Calculated properties

- TiGeSi (space group C2/c), (001) facet, 4.4 Å thick film: r2SCAN meta-GGA surface energy 1.63 J/m²
- layered LiMoO$_2$ (space group R$\bar{3}$m), (11$\bar{2}$0) facet, 4.1 Å thick film: DFT-LDA (remark: doubtful: it includes the strain energy of another functional's geometry) surface energy 2.28 J/m²
- WGeSi (space group Cmcm), (001) surface, 9.3 Å film: r2SCAN meta-GGA (remark: doubtful: it includes the strain energy of another functional's geometry) surface energy 2.09 J/m²
- BaMn$_2$As$_2$ (barium manganese arsenide) (space group I4/mmm), (101) facet, 7.5 Å thick film: AM05 (remark: not the ground state; doubtful: it includes the strain energy of another functional's geometry) surface energy 1.02 J/m²
- CuPt-ordered In$_{0.5}$Ga$_{0.5}$As, (11$\bar{2}$0) facet, 10.6 Å thick film: PBEsol+D3 (remark: doubtful: it includes the strain energy of another functional's geometry) surface energy 0.71 J/m²
- chalcopyrite copper aluminum diselenide, (110) facet, 8.0 Å thick film: r²SCAN+D3(BJ)-ATM surface energy 0.60 J/m²
- In$_3$GaN$_3$As (space group P3m1), (11$\bar{2}$0) facet, 3.6 Å thick film: r²SCAN+rVV10 (remark: doubtful: it includes the strain energy of another functional's geometry) surface energy 0.65 J/m²
- Ir2GeSi (space group P21), (100) surface, 9.7 Å film: SevenNet-l3i5 (machine-learned potential) surface energy 1.00 J/m²
- PtHgPb$_4$ (space group I422), (100) facet, 7.6 Å thick film: DFT (PBE) surface energy 0.34 J/m²
- TiCo (space group Pm$\bar{3}$m), (110) facet, 8.3 Å thick film: r2SCAN meta-GGA (remark: doubtful: it includes the strain energy of another functional's geometry) surface energy 2.22 J/m²
- TaSiAs (space group P4/nmm), (100) facet, 7.0 Å thick film: DFT (PBEsol) surface energy 2.15 J/m²
- PdSb$_2$ (palladium diantimonide) (space group Pa$\bar{3}$), (111) facet, 11.2 Å thick film: DFT (PBE) (remark: doubtful: it includes the strain energy of another functional's geometry) surface energy 0.82 J/m²